Simulation summary

1. Ni3TaS4 (P-43m): r2SCAN reflectance (λ = 450 nm) 29 %, reflectance (λ = 550 nm) 16 %, reflectance (λ = 633 nm) 16 %, reflectance (λ = 650 nm) 19 %
2. Ti6Nb2Al (C2/m): r2SCAN reflectance (λ = 450 nm) 54 %, reflectance (λ = 550 nm) 55 %, reflectance (λ = 633 nm) 60 %, reflectance (λ = 650 nm) 61 %
3. GaNiCaSr (R3m): r²SCAN+rVV10 reflectance (λ = 450 nm) 50 %, reflectance (λ = 550 nm) 60 %, reflectance (λ = 633 nm) 62 %, reflectance (λ = 650 nm) 62 %
4. Ni2SrAs2 (I4/mmm): r2SCAN reflectance (λ = 450 nm) 29 %, reflectance (λ = 550 nm) 41 %, reflectance (λ = 633 nm) 54 %, reflectance (λ = 650 nm) 55 %
5. ordered Hf0.5Ti0.5Ni2Al (P4/mmm): r2SCAN reflectance (λ = 450 nm) 43 %, reflectance (λ = 550 nm) 49 %, reflectance (λ = 633 nm) 39 %, reflectance (λ = 650 nm) 37 %
6. AuTbGe (P6_3mc): r2SCAN reflectance (λ = 450 nm) 58 %, reflectance (λ = 550 nm) 65 %, reflectance (λ = 633 nm) 61 %, reflectance (λ = 650 nm) 60 %
7. LaIr4Ge2 (P42/mnm): r2SCAN reflectance (λ = 450 nm) 55 %, reflectance (λ = 550 nm) 54 %, reflectance (λ = 633 nm) 53 %, reflectance (λ = 650 nm) 53 %
8. IrFe3Ti2 (P6_3/mmc): r2SCAN reflectance (λ = 450 nm) 53 %, reflectance (λ = 550 nm) 56 %, reflectance (λ = 633 nm) 61 %, reflectance (λ = 650 nm) 62 %